Calculated properties

Task: estimate the r²SCAN result for HfN (space group Fm-3m).
Answer: Fermi-level density of states D(EF) of the bulk crystal 0.293 states/(eV atom)

Task: estimate the PBEsol on rescaled r²SCAN geometries result for W2N (space group I4_1/amd).
Answer: Fermi-level density of states D(EF) of the bulk crystal 0.529 states/(eV atom)